Calculations on PaOsSn (P-62m) (element: Sn) with PBEsol, harmonic yield a minimum PBEsol ω_opt at Γ (< 0 if imaginary) of 75 cm^-1, a highest Γ-point phonon frequency without LO-TO splitting (PBEsol) of 207 cm^-1, a min ωph(q) over cell-doubling q (PBEsol, < 0 if imaginary) of 42 cm^-1, a most negative imaginary-mode wavenumber calculated with the PBEsol functional (0 if none) of 0 cm^-1, a maximum lattice vibrational frequency at the PBEsol level of 224 cm^-1 and a ⟨ωph⟩ from PBEsol of 120 cm^-1.

Calculations on NiCoMn2O6 (R3, No. 146) with PBEsol, harmonic yield a minimum PBEsol ω_opt at Γ (< 0 if imaginary) of 180 cm^-1, a highest Γ-point phonon frequency without LO-TO splitting (PBEsol) of 627 cm^-1, a min ωph(q) over cell-doubling q (PBEsol, < 0 if imaginary) of 114 cm^-1, a most negative imaginary-mode wavenumber calculated with the PBEsol functional (0 if none) of 0 cm^-1, a maximum lattice vibrational frequency at the PBEsol level of 639 cm^-1 and a ⟨ωph⟩ from PBEsol of 384 cm^-1.

With PBEsol, harmonic, we obtain for Y2S (P4/nmm, No. 129) a minimum PBEsol ω_opt at Γ (< 0 if imaginary) of 75 cm^-1, a highest Γ-point phonon frequency without LO-TO splitting (PBEsol) of 314 cm^-1, a min ωph(q) over cell-doubling q (PBEsol, < 0 if imaginary) of 44 cm^-1, a most negative imaginary-mode wavenumber calculated with the PBEsol functional (0 if none) of 0 cm^-1, a maximum lattice vibrational frequency at the PBEsol level of 317 cm^-1 and a ⟨ωph⟩ from PBEsol of 174 cm^-1.

With PBEsol, harmonic, we obtain for MgBC (P-6m2, No. 187) a minimum PBEsol ω_opt at Γ (< 0 if imaginary) of 275 cm^-1, a highest Γ-point phonon frequency without LO-TO splitting (PBEsol) of 1039 cm^-1, a min ωph(q) over cell-doubling q (PBEsol, < 0 if imaginary) of -98 cm^-1, a most negative imaginary-mode wavenumber calculated with the PBEsol functional (0 if none) of -171 cm^-1 and a maximum lattice vibrational frequency at the PBEsol level of 1053 cm^-1.

With PBEsol, harmonic, we obtain for half-Heusler ScRhTe (element: Te) a minimum PBEsol ω_opt at Γ (< 0 if imaginary) of 176 cm^-1, a highest Γ-point phonon frequency without LO-TO splitting (PBEsol) of 228 cm^-1, a min ωph(q) over cell-doubling q (PBEsol, < 0 if imaginary) of 90 cm^-1, a most negative imaginary-mode wavenumber calculated with the PBEsol functional (0 if none) of 0 cm^-1, a maximum lattice vibrational frequency at the PBEsol level of 261 cm^-1 and a ⟨ωph⟩ from PBEsol of 169 cm^-1.

Calculations on TcO3 (Pm-3m, No. 221) (at: M) with PBEsol, harmonic yield a minimum PBEsol ω_opt at Γ (< 0 if imaginary) of 314 cm^-1, a highest Γ-point phonon frequency without LO-TO splitting (PBEsol) of 654 cm^-1, a min ωph(q) over cell-doubling q (PBEsol, < 0 if imaginary) of -26 cm^-1, a most negative imaginary-mode wavenumber calculated with the PBEsol functional (0 if none) of -26 cm^-1, a maximum lattice vibrational frequency at the PBEsol level of 951 cm^-1 and an octahedral rotation mode frequency in PBEsol (negative values denote imaginary frequencies) of 65 cm^-1.

Calculations on Li7Si2 (P-3m1) with PBEsol, harmonic yield a minimum PBEsol ω_opt at Γ (< 0 if imaginary) of 112 cm^-1, a highest Γ-point phonon frequency without LO-TO splitting (PBEsol) of 423 cm^-1, a min ωph(q) over cell-doubling q (PBEsol, < 0 if imaginary) of 77 cm^-1, a most negative imaginary-mode wavenumber calculated with the PBEsol functional (0 if none) of 0 cm^-1, a maximum lattice vibrational frequency at the PBEsol level of 447 cm^-1 and a ⟨ωph⟩ from PBEsol of 289 cm^-1.

Calculations on CaPd3Be2 (P6/mmm, No. 191) with PBEsol, harmonic yield a minimum PBEsol ω_opt at Γ (< 0 if imaginary) of 91 cm^-1, a highest Γ-point phonon frequency without LO-TO splitting (PBEsol) of 567 cm^-1, a min ωph(q) over cell-doubling q (PBEsol, < 0 if imaginary) of -43 cm^-1, a most negative imaginary-mode wavenumber calculated with the PBEsol functional (0 if none) of -43 cm^-1 and a maximum lattice vibrational frequency at the PBEsol level of 600 cm^-1.

Calculations on ZnBeSi2O6 (C222, No. 21) with PBEsol, harmonic yield a minimum PBEsol ω_opt at Γ (< 0 if imaginary) of -28 cm^-1, a highest Γ-point phonon frequency without LO-TO splitting (PBEsol) of 1140 cm^-1, a min ωph(q) over cell-doubling q (PBEsol, < 0 if imaginary) of -38 cm^-1, a most negative imaginary-mode wavenumber calculated with the PBEsol functional (0 if none) of -38 cm^-1 and a maximum lattice vibrational frequency at the PBEsol level of 1202 cm^-1.